Simulation summary

| Compound | Space group | Method | Formation energy [eV per atom] |
|---|---|---|---|
| Cu2CoSn | F-43m | BEEF-vdW | 0.10 |